Computed values

LDA predicts that InAl3GaSb5 (Pm) has a volume of 29.3 Å³ per atom.